Simulation summary

Compound & Symmetry & System & Method & Average nearest-neighbor outward relaxation at the defect site [Å] & Maximum displacement of a host atom from its unrelaxed position [Å] \\
\hline
cubic Si7C & P-43m & neutral Si antisite on the C site, 32-atom supercell & r2SCAN & 0.348 & 0.348 \\
Ge3Si3N8 & R-3m & neutral Si-on-Ge antisite, 28-atom cell & PBE & -0.065 & 0.069 \\
Mo2SiGe3 & Pmc21 & neutral Si vacancy, 24-atom cell & PBEsol & -0.049 & 0.195 \\
WMoSe4 & P-6m2 & neutral W-on-Se antisite (next to 3 Mo), 24-atom cell & rVV10 & -0.035 & 0.062 \\
trigonal In3Ga2Al3N8 & P3m1 & neutral Ga antisite on the In site (site 1 of 3), 48-atom supercell & PBE & -0.160 & 0.182 \\
trigonal TiMoCN & P3m1 & neutral Mo vacancy (next to 3 C and 3 N), 32-atom supercell & PBEsol & 0.117 & 0.229 \\
trigonal Ge3Si5 & P3m1 & neutral Ge vacancy (site 1 of 3), 32-atom supercell & PBE & -0.189 & 0.193 \\
W2Ni3Si & P63/mmc & neutral Ni vacancy, 36-atom cell & PBE & -0.090 & 0.125 \\
rhombohedral CdZnSn2O6 & R3 & neutral Sn antisite on the Zn site, 40-atom supercell & PBEsol & 0.024 & 0.165 \\
orthorhombic SnGe2SiO8 & Cmm2 & neutral O vacancy (next to 2 Ge and 1 Sn), 24-atom supercell & PBEsol & -0.096 & 0.336 \\
trigonal CdZn5O6 & P3m1 & neutral O vacancy (site 5 of 6), 36-atom supercell & PBE & -0.166 & 0.299 \\
trigonal SnGe3 & P3m1 & neutral Sn antisite on the Ge site (site 2 of 6), 32-atom supercell & PBE & 0.109 & 0.114 \\